First-principles data

formula; symmetry; method; remark; hole mass (harmonic mean over directions) [m_e]
GaO4Ta; F-43m; mBEEF; doubtful; 3.835
NaSr2LaS4; P2/m; DFT (LDA); -; 0.861
InKO2; Pna21; DFT-r2SCAN; doubtful; 1.959
CsKLi4Rb2Te4; I4mm; optPBE-vdW; doubtful; 0.849